DFT results

polar orthorhombic Hf0.5Zr0.5O2 (space group Pca2_1) with 12.5% of the cations replaced by Y and 6.25% of the anions replaced by F, cell and ions relaxed to zero stress, single Hf14Zr14Y4O60F4 SQS cell, single-domain state, 1 along the long axis, 3 along P measured from the fluorite phase
functional: PBEsol
remark: not checked against measurements
piezoelectric constant d33: -2.0 pm/V
piezoelectric constant d31: -2.3 pm/V
piezoelectric constant d32: -2.1 pm/V
piezoelectric constant d15: -2.6 pm/V
piezoelectric constant d24: 8.3 pm/V
piezoelectric constant d33,f of a clamped film (along c): -3.47 pm/V